DFT results

formula; symmetry; case; functional; remark; result
Al16Ni2Ta4NbTi; Fmm2; -; r2SCAN; -; Nb–neighbour distance averaged over the 12 closest atoms 2.797 Å
PH4Br; P4/nmm; sheet, 3 layers; TASK; -; electron effective mass m* 0.86 m₀
ZnPt4Fe; P4/mmm; -; HSE06; -; "density of states within about 0.2 eV of the Fermi energy 0.345 states/eV per atom; spin polarisation of the electronic states near the Fermi level -19.19 %"
AcOCl; P4/nmm; (100)-oriented surface, 10.5 Å film; optPBE-vdW; -; electron affinity 2.04 eV
CuNiCoTi; P4mm; -; r2SCAN; doubtful: it includes the strain energy of another functional's geometry; ΔHf -0.21 eV per atom
GaAlNP; Pmc21; -; OFR2; -; theoretical minimum direct energy gap 0.399 eV
CoBaS2O8; C2/m; neutral He in an interstitial position, 36-atom cell, from the pure elements; PBEsol; -; formation energy E_f 0.18 eV
layered hexagonal MoMgN2; -; As replacing Mg, 1 in 8; r2SCAN+D3(BJ); -; energy of substitution 6.98 eV
Ag2Cu3Pd2; Cm; -; LDA; -; density of states within about 0.4 eV of the Fermi energy 0.308 states/eV per atom
ZrCuNaTe3; Pnma; (001)-oriented surface, 10.8 Å film; HSE06; -; "⟨dNN⟩ 2.765 Å; extent of the slab's atomic coordinates along the surface normal 10.05 Å; closest atom–atom distance 2.516 Å"
Pd7Cu5; C2/m; -; r2SCAN; -; closest atom–atom distance 2.512 Å
CaBiS2Br; C2/m; (100) surface, 13.2 Å film; HSE06; -; electron affinity 4.05 eV
HfCoPt2; I4/mmm; -; r2SCAN; -; magnetic moment per atom 0.43 μB per atom
TcK3C4N4O2; P-1; neutral K vacancy (4-fold site), 28-atom cell, from the pure elements; PBEsol; -; formation energy E_f 4.62 eV
Cu4AgCo; P4mm; (110)-oriented surface, 7.3 Å film; r2SCAN; -; E_surf 1.48 J m-2
TiRb2Br4Cl2; I4/mmm; -; HSE06; -; "crystallographic density Dx 3.464 g/cm³; ⟨dNN⟩ 2.716 Å; lattice constant a 7.517 Å; length of lattice vector c 10.34 Å; average nearest-neighbor distance for bromine atoms 2.518 Å; average nearest-neighbor distance for chlorine atoms 2.317 Å"
Cu3Ag3Co2; R-3m; Ni replacing Cu (next to 6 Co and 6 Cu), 16.7% Ni; PBEsol; doubtful: differences from other cells or methods may come from unequal k-meshes, smearings or other settings; net spin magnetic moment per cell 7.329 μ_B
RuRh2Pt6; C2/m; neutral Pt vacancy (next to 6 Pt, 5 Rh and 1 Ru), 36-atom cell, from the pure elements; r2SCAN+D3(BJ)-ATM+SOC; doubtful: it includes the strain energy of another functional's geometry; formation energy E_f 1.32 eV
In7P3As4; R3; Sn replacing As (site 2 of 2), 1 in 8; r2SCAN+D3(BJ)-ATM; doubtful: it includes the strain energy of another functional's geometry; energy of substitution 1.78 eV
CdZnSeTe; I212121; neutral Zn-on-Cd antisite (site 2 of 2), 32-atom cell, from the pure elements; HSE06; -; formation energy E_f -0.08 eV
Al3BAsP3; Cm; -; r2SCAN; -; bulk modulus B0 97 GPa
VPtSe4; -; P substituting for Se (site 3 of 4) in a sheet, 3.12% P; LDA; doubtful: the moment doesn't fit the electron count, so bands are partly filled on this k-mesh; "net spin magnetic moment per cell 6.685 μ_B; highest spin magnetic moment among all atomic sites 1.158 μ_B"
Ir4CuAlGa2; Amm2; -; r2SCAN; -; "crystallographic density Dx 15.41 g/cm³; ⟨dNN⟩ 2.569 Å; lattice constant a 5.997 Å; cell parameter along the b axis 5.992 Å; length of lattice vector c 11.98 Å; Ga–neighbour distance averaged over the 8 closest atoms 2.594 Å"
Mn3Ge; P63/mmc; (10-11)-oriented surface, 6.0 Å film; HISS; -; "density of states within about 0.2 eV of the Fermi energy 0.317 states/eV per atom; spin polarisation of the electronic states near the Fermi level 1.07 %; highest spin magnetic moment among all atomic sites 4.068 μ_B"
VLaN2; P3121; -; PBEsol; -; "elastic modulus C33 258.6 GPa; elastic modulus C44 62.50 GPa; polycrystalline Poisson's ratio ν (Hill average) 0.322; longitudinal wave velocity of the polycrystalline aggregate 6.046 km/s; vt (polycrystal) 3.097 km/s; Debye temperature (elastic) 423.4 K"
ordered W0.8Mo0.2S1.4Se0.6; Cm; isolated sheet, 1 layer; rVV10; -; ΔHf -0.69 eV per atom
CoAuSn6; R-3; Ag substituting for Au, 1 in 4; LDA; -; density of states within about 0.4 eV of the Fermi energy 0.541 states/eV per atom
PbO2; Pnma; Ir replacing Pb, 1 in 8; HSE06; -; energy of substitution 0.30 eV
TaO2I; Cmcm; isolated sheet, 1 layer; rev-vdW-DF2; -; electron effective mass m* 0.30 m₀
AuCuNi3Sn2; Cm; (010) surface, 3.9 Å film; r2SCAN; -; "⟨dNN⟩ 2.425 Å; extent of the slab's atomic coordinates along the surface normal 2.551 Å; closest atom–atom distance 2.347 Å"
VSiSb; P4/nmm; neutral vanadium vacancy, 24-atom cell, from the pure elements; PBEsol; -; formation energy E_f 2.31 eV
MgCa4Se5; R-3m; -; r2SCAN; -; "lattice constant a 4.131 Å; length of lattice vector c 50.64 Å"